Simulation summary

According to DFT-PBEsol, Cd<sub>4</sub>SSe<sub>3</sub> [Pmn2<sub>1</sub>] (remark: without LO-TO splitting) has a highest zone-center phonon of 267 cm⁻¹.
At the DFT-PBEsol level, W<sub>2</sub>CSi [Pmm2] (remark: without LO-TO splitting) shows a highest zone-center phonon of 651 cm⁻¹.
According to DFT-PBEsol, LuBr<sub>2</sub>I [Cmcm] (remark: without LO-TO splitting) has a highest zone-center phonon of 174 cm⁻¹.
At the DFT (r2SCAN) level, Cd4O3S [I-42m] (at 12 GPa) (remark: without LO-TO splitting) shows a highest zone-center phonon of 511 cm⁻¹.
At the r2SCAN+D4 level, ZnIn<sub>3</sub>AsS<sub>4</sub> [P1] (remark: without LO-TO splitting) shows a highest zone-center phonon of 325 cm⁻¹.
At the DFT (LDA) level, Hg3ZnS2Te2 [Pmm2] (remark: without LO-TO splitting) shows a highest zone-center phonon of 262 cm⁻¹.
According to DFT-PBEsol, NaRuPb<sub>2</sub>O<sub>6</sub> [R3] (remark: without LO-TO splitting) has a highest zone-center phonon of 604 cm⁻¹.
According to DFT (r2SCAN), SnZrSe<sub>4</sub> [I-4] (remark: without LO-TO splitting) has a highest zone-center phonon of 264 cm⁻¹.
At the PET-MAD-S 1.6 (machine-learned potential) level, In<sub>2</sub>AlGaSe<sub>4</sub> [I-42m] (remark: without LO-TO splitting) shows a highest zone-center phonon of 391 cm⁻¹.
According to hybrid DFT (HSE06), HfNbZn<sub>2</sub> [Fm-3m] (remark: without LO-TO splitting) has a highest zone-center phonon of 194 cm⁻¹.
At the PET-MAD-S 1.6 (machine-learned potential) level, SrAu<sub>2</sub>Si<sub>2</sub> [I4/mmm] (on the lattice of LaAu2Si2) (remark: without LO-TO splitting) shows a highest zone-center phonon of 388 cm⁻¹.
At the DFT-PBEsol level, MgCd<sub>3</sub>S<sub>3</sub>Se [P3m1] (-2.4% biaxial strain in the (0001) plane) (remark: without LO-TO splitting) shows a highest zone-center phonon of 330 cm⁻¹.
At the SevenNet-0 (machine-learned potential) level, K<sub>3</sub>LuTa<sub>2</sub>O<sub>8</sub> [P-3m1] (remark: without LO-TO splitting) shows a highest zone-center phonon of 891 cm⁻¹.
According to DFT-PBEsol, ScBiO<sub>3</sub> [R-3] (at 2 GPa) (remark: without LO-TO splitting) has a highest zone-center phonon of 573 cm⁻¹.
At the HSEsol level, AgBiW<sub>2</sub>O<sub>8</sub> (silver bismuth tungstate) [P-1] (remark: without LO-TO splitting) shows a highest zone-center phonon of 922 cm⁻¹.
According to DFT-PBEsol, Ag2BiGaS4 [I-4] (remark: without LO-TO splitting) has a highest zone-center phonon of 322 cm⁻¹.
According to DFT (r2SCAN), LaZn<sub>3</sub>Al [I4mm] (remark: without LO-TO splitting) has a highest zone-center phonon of 289 cm⁻¹.
At the WC level, Ta<sub>3</sub>Au<sub>2</sub> [I4/mmm] (remark: without LO-TO splitting) shows a highest zone-center phonon of 184 cm⁻¹.
At the DFT (r2SCAN) level, Ba<sub>3</sub>BPO<sub>3</sub> [P6<sub>3</sub>/mmc] (remark: without LO-TO splitting) shows a highest zone-center phonon of 1202 cm⁻¹.
According to DFT-PBEsol, CaMgZnAl [F-43m] (at 1.5 GPa) (remark: without LO-TO splitting) has a highest zone-center phonon of 268 cm⁻¹.
At the DFT (r2SCAN) level, MgSnTe<sub>2</sub> [R-3m] (at 1 GPa) (remark: without LO-TO splitting) shows a highest zone-center phonon of 254 cm⁻¹.
According to DFT-PBEsol, zincblende magnesium selenide (remark: without LO-TO splitting) has a highest zone-center phonon of 271 cm⁻¹.
According to DFT-PBEsol, B33 HfPt (remark: without LO-TO splitting) has a highest zone-center phonon of 159 cm⁻¹.
According to DFT-PBEsol, CdZn<sub>2</sub>S<sub>2</sub>Se [Cmc2<sub>1</sub>] (remark: without LO-TO splitting) has a highest zone-center phonon of 324 cm⁻¹.